r²SCAN run on CeCr₂Al₂₀(110) slab (Fd3̄m), outermost layer half a layer of CrAl, subsurface 2 Al finished: E_surf = 1.23 J m-2
r²SCAN run on C14 TiMn₂(101̄0) slab, outermost layer Mn, subsurface 2 Ti finished: E_surf = 1.99 J m-2